Computed values

- NiPdPtSn in P4/nmm: r2SCAN nearest-neighbour Ni–Pt distance 2.61 Å, nearest-neighbour Ni–Sn distance 2.68 Å, nearest-neighbour Pd–Sn distance 2.80 Å